Compound; Space group; Functional; Result
Pt3Tl2; P63/mmc; DFT-r2SCAN; E_f 0.03 eV per atom
HgZnTe2; P-4m2; derived from HSE06, and from the study of doping limits (r2SCAN+rVV10, against HSE06's band edges); energy difference between the n-type and p-type doping limits 1.37 eV
KPtAsS₂; P2₁; DFT-HSE06; calculated band gap E_g 2.57 eV
V₂W₃Sn; P4/nmm; DFT-r2SCAN; atomic volume 16.8 Å³/atom